Simulation summary

alpha-Al2O3 in R-3c, Si on Al's site next to Zr on Al's site, in its lowest form at each charge; HSE06 hybrid DFT (remark: the pair may not be bound; its two charges lie on unlike sites or axes; not checked against measurements); defect level E(+2/0) − E$_{v}$, hydrostatic strain with ΔV/V₀ = -1.5%: 5.538 eV; defect level E(+2/0) − E$_{v}$, hydrostatic strain with ΔV/V₀ = +1.5%: 5.331 eV; CTL (+2/0) referenced to the valence band edge, -2% in-plane biaxial strain on (001): 5.614 eV; CTL (+2/0) referenced to the valence band edge, +2% in-plane biaxial strain on (001): 5.038 eV; Fermi level above E$_{V}$ at which the stable charge state changes between +2 and 0, for the lowest-energy defect orientation at -1% strain under uniaxial stress along [100]: 5.465 eV; Fermi level above E$_{V}$ at which the stable charge state changes between +2 and 0, for the lowest-energy defect orientation at +1% strain under uniaxial stress along [100]: 5.364 eV
baddeleyite-type HfO$_{2}$, pair made of a S-for-O substitution and a La-for-Hf substitution, minimum-energy configuration at every charge state; HSE06 hybrid DFT (remark: not checked against measurements); defect level E(+1/-1) − E$_{v}$, hydrostatic strain with ΔV/V₀ = -1.5%: 2.298 eV; defect level E(+1/-1) − E$_{v}$, hydrostatic strain with ΔV/V₀ = +1.5%: 2.351 eV; CTL (+1/-1) referenced to the valence band edge, -2% in-plane biaxial strain on (001): 2.423 eV; CTL (+1/-1) referenced to the valence band edge, +2% in-plane biaxial strain on (001): 2.288 eV; (+1/-1) charge transition level above the VBM at -1% strain under uniaxial stress along [100]: 2.310 eV; (+1/-1) charge transition level above the VBM at +1% strain under uniaxial stress along [100]: 2.331 eV